According to SCAN0, ScCuSe2 (#12) has a calculated minimum direct band gap of 2.501 eV.
According to hybrid DFT (HSE06), MgBe2As2 (P-3m1) has a calculated minimum direct band gap of 3.161 eV.
At the DD-RSH-CAM level, Rb3LaCl6 (C2/m) shows a calculated minimum direct band gap of 8.884 eV.
According to DFT (PBEsol), rocksalt calcium oxide (#225) (under 8 GPa pressure) has a calculated minimum direct band gap of 3.837 eV. Experiment gives CaO (NaCl structure, Fm-3m) at ambient pressure a smallest direct gap of 6.88 eV (2 K, at X).
According to DFT (r2SCAN), Sr2AlO3H (#107) (under 6 GPa pressure) has a calculated minimum direct band gap of 5.036 eV.
At the rSCAN level, ordered In0.25Ga0.75P (#156) (same cell size and shape as InGa3As4) shows a calculated minimum direct band gap of 0.783 eV.
According to hybrid DFT (HSE06), AgGaGeO4 (#82) (same cell size and shape as AgAlGeO4) has a calculated minimum direct band gap of 3.288 eV.
According to MN15-L, ordered Sn0.25Si0.75 (#160) (biaxially strained by +0.8% in the (0001) plane) has a calculated minimum direct band gap of 1.019 eV.
According to GLLB-SC, Rb3K3TeS2Se3 (#146) (ε_[1-100] = -1.5%, uniaxial) has a calculated minimum direct band gap of 2.481 eV.
According to DFT-LDA, HfRuAl2 (F-43m) (remark: doubtful: the gap is so narrow that the bands may be crossed or inverted) has a calculated minimum direct band gap of 0.087 eV.
According to r2SCAN0, BeCN2 (#122) (under 3 GPa pressure) has a calculated minimum direct band gap of 6.841 eV.
According to hybrid DFT (HSE06), LaAg2InO4 (#164) has a calculated minimum direct band gap of 2.648 eV.
According to DFT (PBEsol), In2Al5As5P2 (#160) has a calculated minimum direct band gap of 1.001 eV.
According to DD-PBE0, ZnGaNO (#29) has a calculated minimum direct band gap of 3.013 eV.
According to hybrid DFT (HSE06), Pb3CdTe4 (Pmmm) (+2% biaxial strain in the (001) plane, other dimensions held) has a calculated minimum direct band gap of 1.160 eV, an E_strain of 7.945 meV atom⁻¹ and a mean in-plane stress σ_∥ (positive = tensile) of 1.849 GPa.
At the TASK level, Cs3K2AuSb2 (R-3m) (+2.4% biaxial strain in the (0001) plane, other dimensions held) shows a calculated minimum direct band gap of 2.498 eV.